Computed values

With optB88-vdW, we obtain for MoPt₂Co (Cmcm) a net magnetic moment of 0.15 μB/atom.

With SOGGA, we obtain for CuNi (P3̄m1) (4/4 SL) a net magnetic moment of 0.26 μB/atom.

Calculations on Pd4NiCu3 (P4/mmm) with HSE06 hybrid DFT yield a net magnetic moment of 0.21 μB/atom.

Calculations on MoWCoNi (P4/nmm) (1/1 SL) with LDA (VWN) yield a net magnetic moment of 0.00 μB/atom.

With r2SCAN meta-GGA, we obtain for U₂SOTe₂ (P2₁/m) (2/2 SL) (remark: doubtful: the cell isn't fully relaxed) a net magnetic moment of 0.67 μB/atom.

With mTASK, we obtain for EuFCl (P4/nmm) a net magnetic moment of 2.33 μB/atom.

With WC, we obtain for Fe₂ZnSi (P4/mmm) a net magnetic moment of 0.34 μB/atom.

With DFT (PBEsol), we obtain for Mg₂Cd₂CoCu₃ (P4mm) (1/1 SL) a net magnetic moment of 0.12 μB/atom.

With vdW-DF-C09, we obtain for NaCuMnSe₂ (P3m1) a net magnetic moment of 1.00 μB/atom.

With AM05, we obtain for HfFeZn2Ag2 (Imm2) (1 + 1 superlattice) a net magnetic moment of 0.29 μB/atom.

Calculations on Sr2FeRuO6 (Fm-3m) with OFR2 yield a net magnetic moment of 0.46 μB/atom.

Calculations on Mn4Co2SnSi (P-4m2) (2 + 2 superlattice) with DFT (PBEsol) (remark: doubtful) yield a net magnetic moment of 0.50 μB/atom.

With rev-vdW-DF2, we obtain for Mn₂CoNi (Cmmm) a net magnetic moment of 0.62 μB/atom.

With LDA (VWN), we obtain for RbNdS₂ (R3̄m) a net magnetic moment of 0.75 μB/atom.

Calculations on Cr₂P (Fm3̄m) with DFT-LDA yield a net magnetic moment of 0.83 μB/atom.

Calculations on a sheet of MnSeTe (bilayer, parallel stacking, Se over Te) with rVV10 yield a net magnetic moment of 0.97 μB/atom.

Calculations on Rh6CoNi (Pmma) (2 + 2 superlattice) with r2SCAN meta-GGA yield a net magnetic moment of 0.81 μB/atom.

Calculations on Mn₂NiPdAl₄ (Pmmm) (1/1 SL) with LAK yield a net magnetic moment of 0.81 μB/atom.

Calculations on Mg₄Co₂Zn₃Cd₃ (R3̄m) (1/1 SL) with optPBE-vdW yield a net magnetic moment of 0.08 μB/atom.

With HISS, we obtain for Mg₂LaSmCu₄ (P6̄m2) (1/1 SL) a net magnetic moment of 0.81 μB/atom.

With MS-PBEl, we obtain for Cs2MoI6 (P-3m1) a net magnetic moment of 0.22 μB/atom.

With AM05, we obtain for MoFePt₂ (P4/mmm) a net magnetic moment of 0.83 μB/atom.

Calculations on Sc₃TiNiPt (P4/mmm) (1/1 SL) with TM (remark: doubtful) yield a net magnetic moment of 0.00 μB/atom.

With DFT (PBEsol), we obtain for MnIrPt2 (P4/mmm) (remark: not the ground state) a net magnetic moment of 0.89 μB/atom.